| Formula | Space group | Case | Method | IP [eV] |
|---|---|---|---|---|
| In3Ga2As4Sb | R3m | (11-20) surface, 4.2 Å film | r2SCAN+rVV10 | 5.34 |
| HgPtCl6 | C2/m | 2D sheet, 2 layers | DFT (LDA) | 6.72 |